DFT results

[r2SCAN+rVV10 with HSE06 band edges] RbCl(110) (Fm-3m)/SiC2N4(110) (Pn-3m) junction, coincidence cell 2: Ev(film) - Ev(substrate) = -1.40 eV, Ec(film) - Ec(substrate) = -0.671 eV
[r2SCAN+rVV10] P6/mmm HfB2(0001) on Fm-3m NbN(100): work of separation W_sep = 3.57 J/m^2, minimum distance across the interface d_min = 2.22 Å, Φ(film) − Φ(substrate) = 3.04 eV
[r2SCAN+rVV10 with HSE06 band edges] NaF(100) (Fm-3m)/InGaO3(10-12) (P63/mmc) junction: Ev(film) - Ev(substrate) = -2.77 eV, Ec(film) - Ec(substrate) = 2.77 eV
[r2SCAN+rVV10 with HSE06 band edges] Pt(100) (Fm-3m) contact on Sr3Ti2O7(001) (I4/mmm), coincidence cell 2 (remark: this method failed a lab check: a barrier's change between two metals on one substrate): n-type Schottky barrier height = 1.03 eV, p-type Schottky barrier height = 2.42 eV
[r2SCAN+rVV10] RbCl(100) (Fm-3m) deposited on KBr(100) (Fm-3m): work of separation W_sep = 0.366 J/m^2, minimum distance across the interface d_min = 3.19 Å
[r2SCAN] CuInTiTe3 [No. 11]: atomic volume = 27.0 A^3/atom
[r2SCAN+rVV10] Ga2O3(100) (C2/m) deposited on Ga2AsP(100) (P-4m2) [zincblende (110)]: work of separation W_sep = 0.417 J/m^2, minimum distance across the interface d_min = 2.13 Å, dipole-induced potential shift at the interface = -0.000546 eV
[r2SCAN+rVV10] I4/mmm ZrAl3(001) on F-43m ZnS(110): minimum distance across the interface d_min = 2.53 Å, dipole-induced potential shift at the interface = -0.344 eV
[r2SCAN+rVV10] P63/mmc Mg(0001) on P63/mmc Ti2AlN(0001): work of separation W_sep = 2.66 J/m^2, minimum distance across the interface d_min = 2.77 Å, Φ(film) − Φ(substrate) = -1.03 eV
[r2SCAN+rVV10 with HSE06 band edges] CdTe(110) (F-43m)/Sr4P2O(001) (I4/mmm) junction: Ev(film) - Ev(substrate) = -0.281 eV, Ec(film) - Ec(substrate) = -0.896 eV
[r2SCAN+rVV10 with HSE06 band edges] KCl(100) (Fm-3m)/CaGeN2(100) (I-42d) junction: Ev(film) - Ev(substrate) = -3.02 eV, Ec(film) - Ec(substrate) = -0.437 eV
[r2SCAN] RbC9 [No. 191]: G = 67 GPa, Young's modulus of elasticity = 161 GPa
[r2SCAN+rVV10] Ti3InN(111) (Pm-3m) deposited on AlN(0001)A (P63mc), coincidence cell 2: minimum distance across the interface d_min = 2.00 Å, dipole-induced potential shift at the interface = -0.211 eV
[r2SCAN] TiV11B8C4 [No. 65]: atomic volume = 9.2 A^3/atom
[r2SCAN+rVV10 with HSE06 band edges] Fm-3m LiF(100) on F-43m CdS(110): Ev(film) - Ev(substrate) = -3.52 eV, Ec(film) - Ec(substrate) = 6.22 eV
[r2SCAN+rVV10] Ni3Si(111) (Pm-3m) deposited on Ge2Sb2Te5(0001) (P-3m1) (remark: this method failed a lab check: work of separation): work of separation W_sep = 1.32 J/m^2
[r2SCAN] Al5WO9 [No. 147]: net spin moment = 0.00 Bohr magnetons per atom
[r2SCAN+rVV10 with HSE06 band edges] TiW(100) (Fd-3m) [bcc (100)] contact on BP(100) (F-43m), coincidence cell 2 (remark: this method failed a lab check: a barrier's change between two metals on one substrate): n-type Schottky barrier height = 0.766 eV, p-type Schottky barrier height = 1.18 eV
[r2SCAN+rVV10] CoB(110) (Pnma) deposited on Ba2SnO4(001) (I4/mmm): minimum distance across the interface d_min = 1.36 Å, dipole-induced potential shift at the interface = 3.56 eV
[r2SCAN+rVV10 with HSE06 band edges] RbCaF3(100) (Pm-3m)/Ba2PdF6(100) (Cmce) junction: Ev(film) - Ev(substrate) = -3.30 eV, Ec(film) - Ec(substrate) = 1.39 eV
[HSE06 with spin–orbit coupling] Al0.0625Ga0.9375As0.5625Sb0.4375–InAlAs (75% In) heterointerface grown on InP(001): Ec(second layer) - Ec(first layer) = -0.285 eV, Ev(first layer) - Ev(second layer) = 0.399 eV, calculated energy gap of the first layer = 0.764 eV, calculated energy gap of the second layer = 0.878 eV
[r2SCAN+rVV10 with HSE06 band edges] P-4m2 InGaAs2(100) [zincblende (110)] on P4mm PbTiO3(100): Ev(film) - Ev(substrate) = 1.58 eV, Ec(film) - Ec(substrate) = -0.717 eV
[r2SCAN+rVV10] Pt(111) (Fm-3m) deposited on ZnTe(111)A (F-43m), coincidence cell 4: minimum distance across the interface d_min = 2.50 Å, dipole-induced potential shift at the interface = 0.806 eV
[r2SCAN+rVV10 with HSE06 band edges] GaN(10-10) (P63mc)/SiC(110) (F-43m) junction, coincidence cell 3: Ev(film) - Ev(substrate) = -0.790 eV, Ec(film) - Ec(substrate) = 0.186 eV; vs measured: the interface of GaN with SiC: valence band offset 0.48 eV (in size, (0001) face, type II, capacitance-voltage); the interface of SiC with GaN: conduction band offset 0.62 eV (in size, on 6H-SiC, type-II)
[r2SCAN+rVV10 with HSE06 band edges] Ag(100) (Fm-3m) contact on CdBr2(0001) (P63mc) [4H polytype] (remark: this method failed a lab check: a barrier's change between two metals on one substrate): n-type Schottky barrier height = 0.0969 eV, p-type Schottky barrier height = 3.79 eV
[r2SCAN+rVV10 with HSE06 band edges] Li2Se(110) (Fm-3m)/Li2S(110) (Fm-3m) junction, coincidence cell 3: Ev(film) - Ev(substrate) = 0.762 eV, Ec(film) - Ec(substrate) = 0.114 eV
[r2SCAN+rVV10] NaCl(110) (Fm-3m) deposited on Ga2Te5(101) (I4/m), coincidence cell 2: work of separation W_sep = 0.388 J/m^2, minimum distance across the interface d_min = 2.45 Å, dipole-induced potential shift at the interface = -1.21 eV
[r2SCAN+rVV10] Fm-3m HfN(100) on C2/m TiO(20-1): work of separation W_sep = 1.66 J/m^2, minimum distance across the interface d_min = 2.07 Å, Φ(film) − Φ(substrate) = 0.279 eV
[r2SCAN+rVV10 with HSE06 band edges] Fe(110) (Im-3m) contact on BaZnF4(010) (Cmc21) (remark: this method failed a lab check: a barrier's change between two metals on one substrate): n-type Schottky barrier height = 1.28 eV, p-type Schottky barrier height = 5.89 eV
[r2SCAN+rVV10] SrS(100) (Fm-3m) deposited on SrCN2(01-12) (R-3m): work of separation W_sep = 0.531 J/m^2, minimum distance across the interface d_min = 2.68 Å, dipole-induced potential shift at the interface = 0.318 eV
[r2SCAN] SrCaMn2O6 [No. 11]: ΔHf = -2.59 eV/atom
[r2SCAN+rVV10] Mn5Ge3(0001) (P63/mcm) deposited on InN(0001)B (P63mc), coincidence cell 2 (remark: this method failed a lab check: work of separation): work of separation W_sep = 2.81 J/m^2